Computed values

Crystal & Space group & Case & Functional & Remark & Result \\
\hline
TaMo2(110) surface & Fmmm, no. 69 & 3.9 Å thick layer & AM05 & doubtful: it includes the strain energy of another functional's geometry & specific surface energy 3.42 J/m2 \\
Cd2SSe & P3m1, no. 156 & - & PBE & - & average volume per atom 27.9 Å^3/atom \\
SnGe4C(11-20) surface & P3m1, no. 156 & 7.8 Å thick layer & PBE & - & ionization potential 4.40 eV \\
In2Al3As4Sb & Cm & Te substituting for As (site 4 of 4), 1 in 12 & r2SCAN0 & doubtful & M_tot per cell 0.000 Bohr magnetons; max. atomic spin moment ms 0.000 Bohr magnetons \\
YNbO4(001) surface & P2/c, no. 13 & 5.3 Å thick layer & PBEsol & - & ionization potential 7.27 eV \\
NaCl-type LaAs(001) surface & - & 9.2 Å thick layer & r2SCAN & - & electron affinity 3.64 eV \\
Y2ScAlN4 & R3m, no. 160 & neutral Sc vacancy (VSc), 32-atom supercell & r2SCAN & - & M_tot per cell 2.969 Bohr magnetons; max. atomic spin moment ms 0.313 Bohr magnetons \\
In2Ga2P3As & Cmm2, no. 35 & neutral antisite As on the In sublattice (AsIn), 32-atom supercell & HSEsol & - & computed largest gap near EF 0.650 eV; computed electronic gap between occupied and empty levels 0.650 eV \\
Ta2NbC3 & I4/mmm, no. 139 & - & PET-OMAD-S (machine-learned potential) & - & E_form -0.67 eV atom⁻¹ \\
KNaLa2Ti4O12 & Imm2, no. 44 & - & PBE & - & average volume per atom 12.1 Å^3/atom \\
MoW3Te8 & Pm, no. 6 & neutral Te vacancy (VTe) (site 4 of 8), 24-atom supercell & PBE+D3(BJ) & - & near-Fermi-level density of states (DOS, window half-width ≈ 0.4 eV) 0.400 states/eV per atom \\
WMoN2 & P3m1, no. 156 & O-on-N substitution (ON) (site 3 of 4), substituted fraction x = 1/16 & PBEsol & - & ΔE_sub -0.81 eV \\